| Crystal | Symmetry | System | Functional | Density of states within about 0.4 eV of the Fermi energy [states/eV per atom] | Spin polarization near the Fermi level [%] | Total spin magnetic moment of the cell [μB] | Largest local spin magnetic moment μ_spin [μB] |
|---|---|---|---|---|---|---|---|
| Co2RhW | Amm2 | neutral W_{Rh} center, 32 atoms/cell | DFT-r2SCAN | 0.627 | -6.28 | 13.32 | 1.323 |